Simulation summary

crystal  symmetry  case  method  remark  result
rutile GeO2  #136  Ga_{Ge}-Si_{Ge} complex, charge state +1, S = 1, approximately Cs symmetry  PBEsol on HSE06 geometries  not a gapped ground state in this method  sum of Ga atomic spin populations -0.01 electrons; sum of Ge atomic spin populations -0.05 electrons; sum of O atomic spin populations 2.06 electrons; sum of Si atomic spin populations -0.01 electrons
cubic GaP  -  point defect Zr_{Ga}, charge state -1, S = 1, approximately T_d symmetry  PBEsol on HSE06 geometries  a mean over unlike nuclei or directions  sum of Ga atomic spin populations 0.48 electrons; sum of P atomic spin populations 0.61 electrons; sum of Zr atomic spin populations 0.91 electrons
beta-Ga2O3  #12  point defect Mn_{Ga}, q = -1, S = 5/2, 6-fold coordinated Ga site with a mean O–Ga distance of 2.00 Å, approximate Cs symmetry  HSE06  -  sum of Ga atomic spin populations 0.03 electrons; sum of Mn atomic spin populations 4.63 electrons; sum of O atomic spin populations 0.34 electrons